{"formula": "wurtzite AlSb", "sg": "P63mc", "case": "-1% biaxial strain in the (11-20) plane", "measured": "unstrained AlSb (cubic, F-43m): electronic permittivity 10.24", "xc": "PBEsol", "remark": "doubtful", "one-third of the trace of the high-frequency dielectric tensor": 11.62}